{"formula": "Cd2Sn2SbP3", "sg": "C2", "xc": "r2SCAN+rVV10", "largest principal value of the r2SCAN BTE lattice thermal conductivity tensor at 300 K [W m⁻¹ K⁻¹]": 9.25}
{"formula": "GaAlSb2", "sg": "I-42d", "xc": "r2SCAN+rVV10", "largest principal value of the r2SCAN BTE lattice thermal conductivity tensor at 300 K [W m⁻¹ K⁻¹]": 42.77}